DFT results

When a tetragonal YTiGe(100) slab (I4/mmm) (slab thickness = 4.0 Å) is calculated with PBEsol, the computed band gap is 0.00 eV.